Computed values

| compound | case | functional | ρ$_{calc}$ [g/cm³] | average nearest-neighbor distance [Å] | minimum first-shell distance around Na [Å] | distance from sodium to the furthest atom in its first coordination sphere [Å] | mean transverse strain ε$_{trans}$ [%] | measured |
|---|---|---|---|---|---|---|---|---|
| antifluorite Na$_{2}$O | -2% [001] uniaxial strain | PBEsol | 2.455 | 2.388 | 2.388 | 2.388 | 0.323 | unstrained Na2O (Fm-3m): density = 2.395 g/cm³ |